First-principles data

[DFT (PBE)] Cr3Si-type triniobium aluminide: near-Fermi-level density of states (DOS, window half-width ≈ 0.4 eV) = 1.318 states/eV per atom
[DFT (PBE)] hcp hafnium, (11-20)-oriented surface, 6.4 Å slab: surface energy σ = 1.85 J/m²
[SevenNet-0 (machine-learned potential)] Ga8TeSe3S4, sheet: formation energy = -0.58 eV atom⁻¹
[DFT (PBE)] ZrTaC2 [P4/mmm], Mo substituting for Ta, under -1.6% of biaxial strain in the (001) plane, 1 in 8: ΔE_sub = 1.56 eV
[LAK] In2AlP2As [Cm] (remark: doubtful: it includes the strain energy of another functional's geometry): formation energy referenced to the Cm phases of In3P2As and Al3P2As = 17.60 meV/atom
[DFT (PBEsol)] sodium sulphide [Pnma], (001)-oriented surface, 4.2 Å slab: mean distance to the closest neighbouring atom = 2.625 Å, film thickness t from the outermost nuclear positions = 2.369 Å, shortest nearest-neighbor distance = 2.620 Å
[DFT (PBEsol)] Bi4Sb4SeS3Te8, 2D sheet: formation energy = -0.17 eV atom⁻¹
[DFT (LDA)] GaAlNP [P3m1], (11-20) surface, 3.5 Å film: calculated smallest direct gap = 2.312 eV
[DFT (PBE)] RhIr [Pmmm], (110)-oriented surface, 4.4 Å slab: near-Fermi-level density of states (DOS, window half-width ≈ 0.2 eV) = 1.683 states/eV per atom
[TPSS] Si2GeN4 [P21/m], substitutional S impurity at the N site (S_N) (site 2 of 4), 1 in every 16 substituted: maximum atom-resolved spin moment = 0.088 μB
[DFT (PBE)] Ta2VMn3Sn2 [Amm2]: magnetic moment per atom = 0.59 μ_B/atom
[PET-OMAD-S (machine-learned potential)] Ga3InTe2SeS, 2D sheet: formation energy = -0.40 eV atom⁻¹